Simulation summary

SG4 gives the (010) HgCd2Se2Te surface [Cm, monoclinic] (4.4 Å thin film) an electron affinity of 3.65 eV.